[DD-r2SCAN] HfZrO4 [Pc], Ta_Hf center, N↑ − N↓ equivalent to 2 μB at q = -1 and 1 μB at q = -2 (remark: one charge is never the lowest (negative U); the host also self-traps holes; such values missed their lab check): E_em^vert (h⁺ capture, initial q = -2) = 4.07 eV
[HSE06] wurtzite GaN [P63mc], Al on Ga's site next to a vacancy of Ga, net spin 2 μB at charge +1 and 3 μB at charge 0, in a metastable form at charge +1 (remark: may be a broken-symmetry spin state; the spin is unsure; such energies were too low in their lab check): vertical emission energy for recombination of a conduction band electron with the defect in charge state +1 = 2.17 eV, optical ionization energy (vertical) for electron detrapping from charge 0 = 2.99 eV, E_em^vert (h⁺ capture, initial q = 0) = 0.22 eV, vertical optical ionization energy, hole to the valence band, initial charge state +1 = 1.05 eV
[HISS] 4H-SiC [P63mc], Si on C's site next to interstitial H, on the quasi-cubic site of C, net spin 1 μB at charge 0 and 0 μB at charge -1, in a metastable form at charge 0 (remark: one charge is never the lowest (negative U); such values missed their lab check): vertical emission energy for recombination of a conduction band electron with the defect in charge state 0 = 1.53 eV, optical ionization energy (vertical) for electron detrapping from charge -1 = 2.31 eV, E_em^vert (h⁺ capture, initial q = -1) = 1.37 eV, vertical optical ionization energy, hole to the valence band, initial charge state 0 = 2.15 eV
[DD-r2SCAN] rutile TiO2 [P42/mnm], interstitial H, net spin 0 μB at charge +1 and 1 μB at charge 0 (remark: depends on the cell's size; the host also self-traps holes; such values missed their lab check): E_em^vert (h⁺ capture, initial q = 0) = 2.31 eV